LDA on r2SCAN+rVV10 geometries predicts that a free-standing (001) film of 6 cation layers cut from polar orthorhombic (Pca21) ZrO2 (polar axis c, with 1 × (O replaced by 2 F) on each face per 27 Å² cell, faces named by its polarization as cut) (remark: not checked against measurements; the film left that phase as it relaxed, and what it became depends on the search; rough, as the bare film leaves this phase) has a reaction energy relative to the bare film per O replaced by 2 F, consuming HF and releasing H2O (negative if favorable) of -2.996 eV. r2SCAN+rVV10 with HSE06 band edges gives Al on Sb's site in BiSbTe3 (P2/m) (an ordered alloy, in the growth that favours it most, with chemical potentials relative to the elements of -1.28 eV for Al and -0.29 eV for Sb) (remark: an unsure finite-size correction; not checked against measurements) a defect formation energy ΔHD,q (q = 0, EF = EV) of 0.43 eV and a midgap formation energy of 0.43 eV. r2SCAN meta-GGA gives the O atom (of those within 4 Å) whose 1s level changes most at an O vacancy holding one H (charge +1) in amorphous Ga-Zn-O with Ga:Zn = 1:5 (remark: such values missed their lab check; a learned potential made the glass; some sites include a lasting rearrangement of the glass) an average absolute ¹⁷O quadrupole coupling constant C_Q for 22 sites of 3.93 MHz, a lowest absolute value of C_Q(¹⁷O) across 22 sites of 1.68 MHz, a largest absolute ¹⁷O quadrupole coupling constant C_Q among 22 sites of 6.14 MHz, a variability (1 SD) in the magnitude of the ¹⁷O QCC (C_Q) across 22 sites of 1.26 MHz, an absolute value of C_Q(¹⁷O), averaged over the 7 sites with 1 Ga + 2 Zn coordination of 5.08 MHz and an absolute value of C_Q(¹⁷O), averaged over the 7 sites with 1 Ga + 3 Zn coordination of 2.85 MHz. RPBE + harmonic transition-state theory on rescaled rev-vdW-DF2 geometries and vibrations gives inward diffusion of N on ferromagnetic Ni (111) (nitrogen at 2.1 atoms per nm², moving from its lowest energy minimum at depths up to 2.15 Å to its lowest at depths of 2.15 to 4.3 Å) (remark: the same calculation in rev-vdW-DF2 missed its lab check) a log10 k (k in s⁻¹) at 200 °C of -6.7, a log10 k (k in s⁻¹) at 300 °C of -3.2 and a log10 k (k in s⁻¹) at 400 °C of -0.8. r2SCAN on HSE06 geometries gives C on the Si site next to a vanadium-for-Si substitution in 4H-CSi (4H polytype, charge 0, spin 1/2, on the quasi-cubic site of Si and the quasi-cubic site of Si, about C1 symmetry, nucleus: Si with 4 C at 1.86 to 1.89 Å, 3.13 Å from the atom with the most spin) a Voronoi spin population of the atom of 0.008 electrons. RPBE gives the C-H pair (C(Ge)–H(i)) in Ge (experimental lattice constants, q = 0, C_3v point group) a d(H–C) at the defect (64-atom host supercell, 1 k-point) of 1.117 Å. harmonic transition-state theory on RPBE//rev-vdW-DF2 gives H2* + F* → HF* + H* on an Si-terminated Mo5Si3(110) slab (remark: DFT didn't follow the whole path) a log₁₀(k1/s⁻¹), forward step, per site with θ = 1 for each adsorbed reactant, T = 200 °C of -1.1, a log₁₀(k1/s⁻¹), forward step, per site with θ = 1 for each adsorbed reactant, T = 300 °C of 0.9, a log₁₀(k1/s⁻¹), forward step, per site with θ = 1 for each adsorbed reactant, T = 400 °C of 2.3 and a log10 kb (s⁻¹ per site, unit coverages) at 300 °C of 7.0. HISS gives the Cl_O defect in amorphous InGaZnO4 with a low mass density of 4.75 g cm⁻³ (averaged over sites) (remark: a learned potential made the glass; not checked against measurements; some of its traps are shallow in r2SCAN, and may ionise in a larger cell) a (+1/−1) level's depth below the conduction band minimum of 0.18 eV. r2SCAN+rVV10 gives a free-standing α-Ga2O3(10-10) slab (corundum, R-3c) with 3 cation layers (hkl relative to a 5.0 Å × 5.0 Å × 13.4 Å cell, unpassivated) (remark: not checked against measurements; the film left that phase as it relaxed, and what it became depends on the search) a surface excess energy per unit area relative to the parent crystal, averaged over both sides of 1.656 J m-2, an energy with respect to the bulk β phase (space group C2/m) of 1154.1 meV per cation and a magnitude of the vacuum-level offset between the two faces of 0.66 eV. r2SCAN+rVV10 gives a freestanding (110)-oriented film of rocksalt GaN (Fm-3m, 10 cation layers thick) (2×2 slab, coverage of 3 H2O per 50 Å² on each face) (remark: the same calculation in HSE06 missed its lab check; the film's outer layers changed phase; sensitive to the arrangement of H; the k-mesh can miss a band edge) an ionisation energy from the bulk band edge (mean of both faces) of 3.83 eV. r2SCAN meta-GGA gives an unsupported 2.86-nm-thick nanosheet with (001) faces, made of Al3Ru2 (No. 139) (20 atomic layers, Al termination top and bottom, bulk-truncated d12(Al–Ru) = 1.26 Å) a DOS at EF of 0.214 states/(eV atom). r2SCAN on HSE06 geometries predicts that the Ge-S pair (Ge(Al)–S(N)) in AlN (charge -1, spin 1/2, about Cs symmetry, nucleus: S with 3 Al at 2.18 to 2.20 Å and 1 Ge at 2.52 Å, part of the defect, 2.52 Å from the atom with the most spin) (remark: the isotropic part lacks core polarization) has an isotropic component of the sulfur-33 hyperfine interaction of 89.2 MHz and a uniaxial hyperfine constant (A∥ − a)/2 of sulfur-33 of 5.85 MHz. HSE06 hybrid DFT gives As on O's site in wurtzite ZnO (P63mc) (net spin 0 μB at charge +5 and 1 μB at charge +4, in a metastable form at charge +5) (remark: it has rearranged away from the named sites; one charge is never the lowest (negative U); the same atoms are lower as another defect; an unsure charge correction; one vibration describes it poorly; from an extrapolated curve; such values missed their lab check) a Huang–Rhys factor on the q = +4 potential energy surface, starting from the q = +5 structure of 92. r2SCAN on HSE06 geometries gives the Hf-Mg pair (Hf(Si)–Mg(Si)) in β-N4Si3 (No. 176) (charge -1, spin 1/2, about Cs symmetry, nucleus: N with 3 Si at 1.75 to 1.77 Å, 2.86 Å from the atom with the most spin, mean of 2 alike) (remark: in a test radical the isotropic part was over 25% off the all-electron value) a ¹⁴N Fermi contact hyperfine constant of 8.37 MHz and a nitrogen-14 anisotropic hyperfine parameter (A∥ − a)/2 of 4.91 MHz. r2SCAN meta-GGA predicts that an O atom (bonded to 2 In and 1 Ga at 1.85 to 2.25 Å) in amorphous In-Ga-O with In:Ga = 3:1 (no defects, quench #8) (remark: such values missed their lab check; a learned potential made the glass) has a C_Q(¹⁷O) of -3.02 MHz and an electric-field-gradient (EFG) asymmetry η of 0.73. r2SCAN meta-GGA predicts that Ir interstitial migration in CMo2 (No. 60) (lattice constants a < c < b) has an iridium Bader net charge in the minimum-energy state of -0.75 e, a magnetic moment of Ir in the lowest-energy state of 0 μB, a relaxation volume Ω_rel of the lowest-energy state of 17.6 Å^3, a closest Ir-C contact in the lowest-energy structure of 2.26 Å and a closest Ir-Mo contact in the lowest-energy structure of 2.29 Å. r2SCAN meta-GGA predicts that the H interstitial in zinc-blende SZn (No. 216) (charge -1, C2v symmetry, local vibrational mode: the 3rd highest of 3, a bend or wag of H across its bonds to Zn and Zn) has a deuterium isotopic shift Δν in the harmonic approximation (D substituted for the defect H) of -231.2 cm⁻¹ and a H/D wavenumber ratio in the harmonic approximation on deuteration of the defect of 1.386. RPBE predicts that (101) twin-boundary diffusion of interstitial F in C54 TiSi2 (axis convention a < b < c (shortest to longest)) (remark: not checked against measurements) has an activation energy for migration along [010] of 0.86 eV and an activation energy for migration along [-101] of 0.70 eV. r2SCAN meta-GGA predicts that an O atom (bonded to 4 Zn; 3.61 Å from the defect) at interstitial H (charge -1; as a hydroxyl; nearest metals Zn at 2.3 Å, Zn at 2.5 Å, Zn at 2.5 Å, Zn at 2.6 Å and Ga at 2.9 Å) in amorphous In-Ga-Zn oxide (In:Ga:Zn = 1:1:4) (remark: not checked against measurements; a learned potential made the glass; it may ionize in a larger cell; metals trap two of the electrons, and in HSE06 such forms are almost never as stable as charge +1; includes a lasting rearrangement of the glass; without the cell's charged background, about 0.2 eV higher per unit of positive charge; with the core hole its sign may differ) has an O 1s binding energy shift in the initial-state approximation, relative to the O mean in the pristine film of -0.39 eV and a change in the atom's initial-state O 1s binding energy on introducing the defect of -0.05 eV. r2SCAN-D4//ωB97X-D3(BJ) predicts that the reactant adduct in the vapor-phase ligand-exchange step Ni(C2H5)Cl + Zn(C2H5)2 → Ni(C2H5)2 + Zn(C2H5)Cl (singlet spin state) (remark: not checked against measurements) has a relative enthalpy at 298 K (vs. separated reactants) of -75.4 kJ mol⁻¹. r2SCAN meta-GGA gives an O atom (bonded to 4 Zn; 3.64 Å from the defect) at interstitial H (charge -1; as H on metal; nearest metals Zn at 1.7 Å, Zn at 1.8 Å, Zn at 2.2 Å, Zn at 2.7 Å and Zn at 2.7 Å) in amorphous In-Zn oxide (In:Zn = 1:5) (remark: such values missed their lab check; a learned potential made the glass; usually not the lowest form at this charge; the sign means little, as η is near 1) a C_Q(¹⁷O) of 2.20 MHz and an electric-field-gradient (EFG) asymmetry η of 0.95. harmonic transition-state theory on r2SCAN+rVV10//rev-vdW-DF2 gives the reaction C2H4* → 2 CH2* on Si-terminated HfSi(210) (axes b < c < a) (remark: the same calculation in rev-vdW-DF2 missed its lab check on barriers) a log10 of the forward rate constant in s⁻¹ at 200 °C of -0.8, a log10 of the forward rate constant in s⁻¹ at 300 °C of 1.4, a log10 of the forward rate constant in s⁻¹ at 400 °C of 2.9, a log10 kb (s⁻¹ per site, unit coverages) at 300 °C of -3.3 and a common logarithm of the reaction probability per molecule striking the surface from the gas at 300 °C of -6.7. transition-state theory with Eckart tunneling on PW6B95-D3(BJ)//ωB97X-D3(BJ) predicts that the gas-phase reaction SiH2(CH3)(N(CH3)2) + BH3 → SiH3N(CH3)2 + BH2CH3 (remark: not checked against measurements) has a base-10 logarithm of the limiting high-pressure rate constant k∞ in cm³ molecule⁻¹ s⁻¹ at 100 °C of -17.2, a base-10 logarithm of the limiting high-pressure rate constant k∞ in cm³ molecule⁻¹ s⁻¹ at 200 °C of -16.6, a base-10 logarithm of the limiting high-pressure rate constant k∞ in cm³ molecule⁻¹ s⁻¹ at 300 °C of -16.2 and a base-10 logarithm of the limiting high-pressure rate constant k∞ in cm³ molecule⁻¹ s⁻¹ at 400 °C of -15.8. r2SCAN+rVV10 gives the band of the symmetric Rh-C stretch of CH2 bonded to C and two Rh (mixed with the skeletal bend at CH2 bonded to C and two Rh; skeletal bend at Rh bonded to C and 9 Rh; one mode per cell) at the reacting site before the step Et* + H* → C2H6 (earlier: C2H6 dissociates at a bond to H) on bare Rh(111) (1.0 nm² cell) (remark: such values missed their lab check in r2SCAN+rVV10) a band position (harmonic approximation) of 425 cm⁻¹ and an ω_harm (D in place of H) of 393 cm⁻¹.